First-principles data

crystal; space group; functional; result
intermetallic ZnGa₃; Pm3̄m, No. 221; r²SCAN; "reflectance (λ = 450 nm) 93 %; reflectance (λ = 550 nm) 93 %; reflectance (λ = 633 nm) 94 %; reflectance (λ = 650 nm) 93 %"
Fr3TlAs2; Ibam; r²SCAN+rVV10; centroid of the occupied As 4p PDOS (E_VBM = 0) -0.98 eV